Calculated properties

We ran RPBE on a single B adatom on Cu(111) (remark: not checked against measurements) and found that its E_ad, free-atom reference (negative for exothermic adsorption) is -3.822 eV.

We ran r²SCAN+rVV10 on a single Au adatom on a monolayer of Au adopting the in-plane lattice of W(110) (remark: this method missed its lab check on metal adatoms; the added element's arrangement is assumed) and found that its E_ad, free-atom reference (negative for exothermic adsorption) is -3.308 eV.